We ran DD-PBE0 on HSE06 geometries on a native oxygen interstitial in bixbyite In2O3 (Ia-3) (charge -1, spin 1/2, about C1 symmetry, nucleus: In with 7 O at 2.18 to 2.43 Å, 2.43 Å from the atom with the most spin) (remark: this charge is never the stable one) and found that its quadrupolar coupling constant CQ of ¹¹⁵In is 132 MHz and its atomic spin population (Voronoi partitioning) is -0.003 electrons. We ran PBEsol on HSE06 geometries on a vacancy of O next to a vacancy of Zn in InGaZnO4 (P2/m) (Ga and Zn ordered in rows, charge +1, spin 1/2, on the O site with 2 Ga and 2 Zn at a mean 1.99 Å, about C1 symmetry, nucleus: In with 6 O at 2.12 to 2.23 Å, 2.22 Å from the atom with the most spin) and found that its quadrupolar coupling constant CQ of ¹¹⁵In is 174 MHz and its atomic spin population (Voronoi partitioning) is -0.001 electrons.